Computed values

We ran r2SCAN on Rb2ThF7 (C2/c) and found that its number of 2p electrons per fluorine atom in filled states is 5.5 and its occupied F 2p band centre relative to the VBM is -1.26 eV. When LuPdGa (Pnma) is calculated with r2SCAN, the V_zz at the Lu nucleus is 4.92 ×10²¹ V/m², the Lu quadrupolar asymmetry parameter η_Q is 0.71, the magnitude of the Lu quadrupole coupling constant is 415 MHz, the maximum lutetium nuclear quadrupole resonance (NQR) frequency is 84.2 MHz, the V_zz at the Pd nucleus is 11.0 ×10²¹ V/m² and the Pd quadrupolar asymmetry parameter η_Q is 0.32. When ZnAlCr4S8 (F-43m) is calculated with r2SCAN (remark: metallic, and in good metals electrons carry most of the heat), the Pugh's ratio B/G is 2.02, the P-wave velocity V_P is 6.37 km/s, the S-wave velocity V_S is 3.48 km/s, the Debye velocity is 3.88 km/s, the θ_D is 442 K and the minimum phonon thermal conductivity is 1.1 W/(m K). We ran r2SCAN on Ca2Ni2In (C2/c) and found that its elastic tensor component C46 is 0.3 GPa. We ran r2SCAN+rVV10 on Ba2CuSb2 (C2/m) and found that its unscreened plasma frequency is 0.51 eV, its Fermi velocity v_F (rms) is 2.52 ×10⁵ m/s, its ρλ is 541 ×10⁻¹⁶ Ω m², its smallest intraband plasma frequency is 0.29 eV, its max. plasma freq. is 0.71 eV and its figure of merit ρλ along the optimal transport axis is 321 ×10⁻¹⁶ Ω m². When MgHgO2 (C2/c) is calculated with r2SCAN, the density of states effective mass for electrons is 0.58 m₀, the N_C (300 K) is 1.1e+19 cm^-3, the energy difference between the first and second conduction bands is 0.43 eV, the hole effective mass is 1.3 m₀, the m_dh* is 2.3 m₀ and the effective density of states in the valence band at room temperature is 8.6e+19 cm^-3. We ran r2SCAN+U on Fr2NaCeBr6 (Fm-3m) and found that its nearest-neighbour Ce–Br distance is 2.90 Å, its nearest-neighbour Na–Br distance is 2.90 Å and its nearest-neighbour Fr–Br distance is 4.10 Å. We ran r2SCAN+U on FeCrIrO6 (P-31c) and found that its Pugh's ratio B/G is 2.26, its P-wave velocity V_P is 6.49 km/s, its S-wave velocity V_S is 3.42 km/s, its Debye velocity is 3.83 km/s, its θ_D is 525 K and its minimum phonon thermal conductivity is 1.6 W/(m K). When Ru5AlSi4 (P4/mmm) is calculated with r2SCAN, the reflectance dip wavelength is 690 nm and the reflectance at the local minimum of the reflection spectrum is 31 %. We ran r2SCAN on LaY2RhAl3Si2 (Amm2) and found that its number of 4d electrons per rhodium atom in filled states is 8.4, its mean energy of the filled rhodium 4d states measured from the Fermi level is -2.84 eV, its number of 3p electrons per aluminum atom in filled states is 2.1, its mean energy of the filled aluminum 3p states measured from the Fermi level is -3.32 eV, its number of 3p electrons per silicon atom in filled states is 3.0 and its mean energy of the filled silicon 3p states measured from the Fermi level is -2.75 eV. We ran HSE06 on BiB4O6(OH)3 (P-1) and found that its calculated energy band gap is 5.77 eV. When Zr2Fe2Ni5 (C2/m) is calculated with r2SCAN, the net magnetization is 0.60 T and the spin polarization of the density of states at the Fermi level is -10 %. When YMg2GeN (P4/mmm) is calculated with r2SCAN, the formation energy from the elements is -0.92 eV per atom. We ran r2SCAN on ScFeSi2 (Cmce) and found that its volume scaling exponent of the magnetic moment is 2.51 and its B is 136 GPa. When Pt4Ge2Bi3 (C2/m) is calculated with r2SCAN, the Fermi-level density of states g(E_F) in the presence of SOC is 0.39 per eV per atom. When Sr8Bi2Sb3 (Cmmm) is calculated with r2SCAN+rVV10, the formation energy from the elements is -1.08 eV per atom. When C32H37BrO5 (P1) is calculated with r2SCAN+rVV10 shifted to the HSE06 gap, the n_∞ is 1.70, the ion-clamped dielectric constant is 2.89, the index of refraction at 589 nm is 1.74, the static electronic birefringence is 0.191, the birefringence at a wavelength of 589 nm is 0.224 and the Abbe number is 26. We ran r2SCAN on YScSe2 (R-3m) and found that its nearest-neighbour Sc–Se distance is 2.75 Å and its nearest-neighbour Y–Se distance is 2.87 Å. We ran r2SCAN+U on olivine lithium manganese phosphate and found that its mean Bader basin volume V_Bader of Li is 3.1 Å^3, its mean Bader basin volume V_Bader of Mn is 10.4 Å^3, its mean Bader basin volume V_Bader of P is 2.8 Å^3 and its mean Bader basin volume V_Bader of O is 14.7 Å^3. We ran r2SCAN on KLi3SiS4 (P-1) and found that its formation energy from the elements is -1.37 eV per atom. We ran r2SCAN on Nb4C2SbP (P-6m2) and found that its CIELAB lightness L* is 79, its CIE a* is -4, its b* coordinate in CIELAB colour space is 4 and its CIELAB chroma is 6. When Na3La3ZrTe8 (R-3m) is calculated with r2SCAN+rVV10, the formation energy from the elements is -1.49 eV per atom. When NaGdCu6O8 (Pm-3) is calculated with r2SCAN+U, the atomic volume is 10.7 Å³ per atom. When K4Cr2O7 (C2) is calculated with r2SCAN+U, the average net Bader charge per K atom is 0.87 e, the average net Bader charge per Cr atom is 2.07 e and the average net Bader charge per O atom is -1.09 e. We ran r2SCAN+rVV10 on CrS2 (R3m) and found that its atomic volume is 16.9 Å³ per atom. When Li2MnWO6 (R3) is calculated with r2SCAN+U shifted to the HSE06 gap, the ordinary-ray index of refraction at a wavelength of 589 nm is 2.67 and the c-axis refractive index at 589 nm is 2.76. When Co4Ge5 (P21/m) is calculated with r2SCAN, the average net Bader charge per Co atom is -0.14 e and the average net Bader charge per Ge atom is 0.11 e. We ran r2SCAN on Ca2RhAg (P4/mmm) and found that its unscreened plasma frequency is 4.18 eV, its Fermi velocity v_F (rms) is 7.58 ×10⁵ m/s, its ρλ is 22.4 ×10⁻¹⁶ Ω m², its smallest intraband plasma frequency is 3.93 eV, its max. plasma freq. is 4.64 eV and its figure of merit ρλ along the optimal transport axis is 19.8 ×10⁻¹⁶ Ω m². When Sc4Ir7Ga6 (Im-3m) is calculated with r2SCAN, the CIELAB lightness L* is 74, the CIE a* is -2, the b* coordinate in CIELAB colour space is -11 and the CIELAB chroma is 11. When Cr4As3 (Cm) is calculated with r2SCAN, the calculated energy band gap is 0.00 eV. We ran r2SCAN on Ca6NiN5 (P63/mcm) and found that its formation energy from the elements is -0.85 eV per atom. We ran r2SCAN on Tl2SrCu2F7 (I4/mmm) and found that its formation energy from the elements is -2.32 eV per atom.